Simulation summary

compound & space group & functional & remark & density [g/cm³] \\
\hline
Au₂Ag₄Pd & Cmmm, no. 65 & r2SCAN & elastically unstable & 12.2 \\